Calculated properties

Compound & Case & Functional & Remark & Result \\
\hline
Si interstitial near the SiO2/Si3N4 interface & 6.6 Å into the amorphous Si3N4 from interface 2, bonded to 4 N at charge +4, bonded to 1 H + 2 N + 1 Si at charge -2 & r²SCAN & one site in one model; a metastable level in HSE06; its rebonding leaves an atom further out short of a bond; the defect moves or rebonds away from this site; not converged with the cell's size; the same calculation in HSE06 missed its lab check & (+2/+1) charge transition level above the VBM of amorphous Si3N4 1.43 eV; (+1/0) charge transition level above the VBM of amorphous Si3N4 1.16 eV \\
near-interfacial H_i defect in an a-Al2O3/a-Si3N4 stack & 2.4 Å into the amorphous Si3N4 from interface 2, bonded to 1 N at charge +1, bonded to 1 Si at charge -1 & TASK & one site in one model; not converged with the cell's size; its depth differs with its charge; the same calculation in HSE06 missed its lab check & (+1/-1) charge transition level above the VBM of amorphous Si3N4 1.90 eV \\